Simulation summary

When one He atom in Si2N2O in the amorphous state (one amorphous cell, at its Si6N5O1 ring bottleneck, nearest atom 1.97 Å from the center in the gas-free matrix, minimum penetrant–matrix distance He–O 2.09 Å) is calculated with rev-vdW-DF2 on r2SCAN+rVV10 geometries (remark: not checked against measurements; a learned potential made the glass), the permeation barrier (highest point on the lowest-barrier path through the glass, relative to the free gas) is 0.82 eV and the diffusion activation energy ED (maximum along the most favourable pathway through the glass, measured from the most stable site) is 0.89 eV.
We ran r2SCAN+rVV10 on one Ar atom in sp²-hybridized amorphous BN (in a ring of 8 B and 8 N atoms at the bottleneck of a single cell, with a closest contact of 2.45 Å (Ar–B), centered 2.03 Å from the nearest atom in the unperturbed amorphous structure) (remark: not checked against measurements; the glass is a bond-switching model) and found that its permeation barrier (highest point on the lowest-barrier path through the glass, relative to the free gas) is 2.00 eV, its diffusion activation energy ED (maximum along the most favourable pathway through the glass, measured from the most stable site) is 1.94 eV and its ΔZPE (permeation barrier) is 0.03 eV.